r2SCAN with a full core hole gives an O atom (neighbours Zn at 1.93 Å (which has 4 O), Zn at 2.05 Å (4 O), In at 2.18 Å (6 O), In at 2.39 Å (6 O); 2.59 Å from the defect) at an O vacancy (charge 0; the missing O was bonded to 1 In, 1 Ga and 2 Zn; nearest metals Ga at 1.5 Å, Zn at 1.8 Å, In at 2.3 Å, Zn at 2.6 Å and Ga at 3.4 Å) in amorphous InGaZnO4 cooled from the melt at 270 K/ps (convolved with a 1 eV broadening function, energies calibrated on the observed peak of ZnO) (remark: such values missed their lab check; a learned potential made the glass; the structure isn't a minimum in HSE06; includes a lasting rearrangement of the glass) an onset energy of the oxygen K-edge NEXAFS spectrum at the 0.25 Mb level of 531.26 eV, an O K-edge XAS centroid (528–548 eV) of 538.45 eV, an O K-edge XANES peak energy (peak 1 of 3) of 533.0 eV, an energy of the 2nd of 3 peaks in the O K-edge XANES of 538.3 eV and an O K-edge absorption peak energy (3rd of 3 peaks) of 541.4 eV.
rev-vdW-DF2//r2SCAN+rVV10 gives the reaction Al* + 3 F* + 2 CH3OH(g) → Al vacancy + AlF(OCH3)2(g) + 2 HF(g) at a top Al atom (originally bonded to 3 F and 3 O) on fluorine-passivated α-Al2O3(0001) with 10.2 fluorine atoms per nm² (on a reconstructed surface, cell area 1.37 nm²) (remark: r2SCAN+rVV10 missed its lab check on which materials etch; the starting site has a lower form; the surface has many rebuilt forms, and lower ones may exist) an energy of the overall reaction per atom removed of 4.99 eV.